Calculated properties

cubic perovskite LiSrH3 by HSE06 hybrid DFT -> calculated direct band gap 3.94 eV
Cs2Te [Pnma] by r2SCAN+rVV10 -> volume 48.6 Å³ per atom
LuAgTe2 [R-3m] by r2SCAN+rVV10 -> E_form -0.94 eV/atom
NiSi2 [Fm-3m] by r2SCAN meta-GGA -> highest zone-centre vibrational wavenumber excluding the longitudinal-optical (LO) shift 329 cm^-1, lowest optical phonon frequency 318 cm^-1, RMS phonon frequency 264 cm^-1
NbO [Pm-3m] by DFT (PBEsol) -> PBEsol temperature derivative of pressure at constant volume and 300 K 4.06 MPa/K, absolute value of the average CLTE at 300 K, calculated with PBEsol 5.2 ppm/°C
CdPdF4 [I4/mcm] by r2SCAN meta-GGA -> pressure coefficient of the highest zone-center phonon frequency 5.70 cm⁻¹ per GPa, Gruneisen parameter of the highest-frequency Gamma-point phonon 1.12, pressure derivative of the highest Raman-active phonon frequency 5.70 cm⁻¹ per GPa, lowest mode Grüneisen parameter among Γ-point phonons above 50 cm⁻¹ 0.15, bulk modulus from hydrostatic compression 102 GPa, highest zone-centre vibrational wavenumber excluding the longitudinal-optical (LO) shift 518 cm^-1
cubic double perovskite Sr2AlNbO6, temperature: 600, bands: hse06, doping: 21 by Boltzmann transport with scattering in proportion to the density of states (r2SCAN's bands fitted to HSE06's, with spin-orbit coupling) -> Seebeck coefficient at 600 K and an electron concentration of 10²¹ cm⁻³ with a scattering rate proportional to the density of states -98 uV/K, Seebeck coefficient at 600 K and a hole concentration of 10²¹ cm⁻³ with a scattering rate proportional to the density of states 181 uV/K
La3Po4 [I-43d] by PBEsol, Reuss's bound at 300 K -> Reuss lower bound on the bulk modulus at T = 300 K from GGA-PBEsol 49.1 GPa
ThAg2As2 [R-3m] by HSE06 hybrid DFT (remark: without LO-TO splitting) -> top zone-centre optical mode 180 cm^-1
KInMo2O8 [P-3m1] by r2SCAN meta-GGA -> highest zone-centre vibrational wavenumber excluding the longitudinal-optical (LO) shift 984 cm^-1, wavenumber of the most intense Raman band in the 120–400 cm⁻¹ region 319 cm^-1, Raman scattering efficiency of the strongest peak in the 120–400 cm⁻¹ range 112.3 10⁻⁹ per cm and steradian, total Raman dS/dΩ (non-LO modes, 120–400 cm⁻¹) 274.2 10⁻⁹ per cm and steradian, peak area of the strongest Raman mode in the 120–400 cm⁻¹ region normalized to the area of the entire spectrum 23 %
NbMoO5Cl [Pm] by r2SCAN+rVV10 -> calculated direct band gap 2.60 eV
ScTa4C5 [I4/m] by r2SCAN meta-GGA -> volume 11.2 Å³ per atom